First-principles data

crystal  system  functional  remark  O 1s XPS binding energy shift (initial-state approximation) referenced to the mean of all O sites in the defect-free film [eV]  initial-state chemical shift of the O 1s XPS binding energy from the same atom's defect-free value [eV]
amorphous InGaZnO$_{4}$  O atom (bonded to 1 In and 2 Zn; 3.48 Å from the defect) at an O vacancy (charge 0; the missing O was bonded to 1 In and 3 Zn; nearest metals In at 1.6 Å, Zn at 1.8 Å, Zn at 2.2 Å, Zn at 2.6 Å and In at 3.2 Å)  r2SCAN  not checked against measurements; a learned potential made the glass; with the core hole its sign may differ  -0.56  0.10